Computed values

LaBi2O4Br [P4/mmm], under uniaxial strain of +1.6% in the [100] direction
functional: r2SCAN
lowest optical phonon frequency at Γ (imaginary shown as negative): 49.14 cm-1
orientationally averaged electronic relative permittivity εr,∞: 5.479
polarization-averaged long-wavelength refractive index: 2.341

RbCs2Bi intermetallic [Fm-3m]
functional: PET-OMAD-S (machine-learned potential)
lowest optical phonon frequency at Γ (imaginary shown as negative): 32.66 cm-1

LiSnNO [R3m]
functional: SevenNet-l3i5 (machine-learned potential)
lowest optical phonon frequency at Γ (imaginary shown as negative): 120.1 cm-1

Zr3Cd3Cu2 intermetallic [P-62m]
functional: PET-OMAD-S (machine-learned potential)
remark: doubtful: it relaxed to a cell whose proportions differ from the given one's by over 8%
lowest optical phonon frequency at Γ (imaginary shown as negative): 77.07 cm-1

Be2Sn2P3As [C2], -1.2% biaxial strain in the (001) plane
functional: r2SCAN
lowest optical phonon frequency at Γ (imaginary shown as negative): 98.32 cm-1

orthorhombic AgCNS [Pnnm], ε_biax = -3% in the (001) plane
functional: r2SCAN
lowest optical phonon frequency at Γ (imaginary shown as negative): 10.18 cm-1
orientationally averaged electronic relative permittivity εr,∞: 3.711
polarization-averaged long-wavelength refractive index: 1.926

Cd2Hg4STe5 [P3m1], under uniaxial strain of +1.5% in the [1-100] direction
functional: PET-MAD-S 1.6 (machine-learned potential)
lowest optical phonon frequency at Γ (imaginary shown as negative): 11.24 cm-1

CsBC [P-6m2]
functional: r2SCAN
lowest optical phonon frequency at Γ (imaginary shown as negative): 123.9 cm-1

RhCu2Zn4 intermetallic [I4/mmm]
functional: PBEsol
lowest optical phonon frequency at Γ (imaginary shown as negative): 67.73 cm-1
ρph(300 K) in the ab plane: 23.95 μΩ-cm
c-axis electron-phonon resistivity at 300 K: 10.58 μΩ-cm
electron-phonon coupling constant λ: 0.235
electron mean free path (EMFP) at 300 K: 11.56 nm

calcium bismuth selenide (Ca3Bi2Se6) [R-3m]
functional: r2SCAN+rVV10
lowest optical phonon frequency at Γ (imaginary shown as negative): 24.21 cm-1

ZnInPS [R3m]
functional: PET-OMAD-S (machine-learned potential)
lowest optical phonon frequency at Γ (imaginary shown as negative): 57.55 cm-1

TiCrRu5Ir intermetallic [Amm2], pressure: 16 GPa
functional: HSE06
lowest optical phonon frequency at Γ (imaginary shown as negative): 109.8 cm-1

RbNaCdSnS4 [I-4]
functional: r2SCAN
lowest optical phonon frequency at Γ (imaginary shown as negative): 64.20 cm-1

Mg3Cu2In [P4/mmm], -0.75% biaxial strain in the (001) plane
functional: r2SCAN
lowest optical phonon frequency at Γ (imaginary shown as negative): 60.37 cm-1

TaNi2Pb intermetallic [Fm-3m]
functional: PBEsol
lowest optical phonon frequency at Γ (imaginary shown as negative): 110.0 cm-1

Cu3AsS4 [I-42m], +3% uniaxial strain along [100], other dimensions held
functional: MACE-MPA-0 (machine-learned potential)
lowest optical phonon frequency at Γ (imaginary shown as negative): 78.18 cm-1

LaCu2BiO2S2 [P4mm]
functional: r2SCAN
lowest optical phonon frequency at Γ (imaginary shown as negative): 48.01 cm-1

AgTlGeF6 [P312]
functional: HSE06
lowest optical phonon frequency at Γ (imaginary shown as negative): 23.90 cm-1

Cu2CdTiS4 [I-42m], -1.5% uniaxial strain along [100]
functional: r2SCAN
lowest optical phonon frequency at Γ (imaginary shown as negative): 60.94 cm-1

CaTiF6 [Fm-3m]
functional: PBEsol
lowest optical phonon frequency at Γ (imaginary shown as negative): 21.31 cm-1

barium copper oxide (Ba2CuO3) [Immm], (001) biaxial strain, ε∥ = +1.5%, ε⊥ = 0
functional: MACE-MPA-0 (machine-learned potential)
lowest optical phonon frequency at Γ (imaginary shown as negative): 80.65 cm-1

TiMo2 intermetallic [Cmcm]
functional: PET-OMAD-S (machine-learned potential)
lowest optical phonon frequency at Γ (imaginary shown as negative): 148.3 cm-1

cadmium gallium bismuth sulfide (CdGa4Bi4S) [R3m]
functional: r2SCAN
lowest optical phonon frequency at Γ (imaginary shown as negative): 22.93 cm-1

InGaBP3 [Imm2]
functional: PBEsol
lowest optical phonon frequency at Γ (imaginary shown as negative): 66.52 cm-1
mean κ_lat (T = 300 K): 23.54 W/m·K
mean κ_lat of the monoisotopic crystal at T = 300 K: 23.94 W/m·K

Nb [Fddd]
functional: optB88-vdW
lowest optical phonon frequency at Γ (imaginary shown as negative): 25.20 cm-1

ScNbO4 [C2/m]
functional: PBEsol
lowest optical phonon frequency at Γ (imaginary shown as negative): 82.17 cm-1

CsScGeBr3Cl3 [P1]
functional: r2SCAN
lowest optical phonon frequency at Γ (imaginary shown as negative): 21.30 cm-1
orientationally averaged electronic relative permittivity εr,∞: 3.179
polarization-averaged long-wavelength refractive index: 1.783

radium aluminum indium telluride (RaAlInTe4) [I222], +2.4% [100] uniaxial strain, lateral dimensions fixed
functional: PET-MAD-S 1.6 (machine-learned potential)
lowest optical phonon frequency at Γ (imaginary shown as negative): 22.51 cm-1

F [P63/m], pressure: 1 GPa
functional: HSE06+D3
lowest optical phonon frequency at Γ (imaginary shown as negative): -45.24 cm-1

ordered Mg0.25Cd0.75S [R3m]
functional: r2SCAN
lowest optical phonon frequency at Γ (imaginary shown as negative): 34.44 cm-1

yttrium bismuth antimonide (Y4Bi3Sb) [Cmmm]
functional: PBEsol
lowest optical phonon frequency at Γ (imaginary shown as negative): 51.74 cm-1

aluminum niobium oxide (AlNbO4) [Pnc2]
functional: PBEsol
lowest optical phonon frequency at Γ (imaginary shown as negative): 144.1 cm-1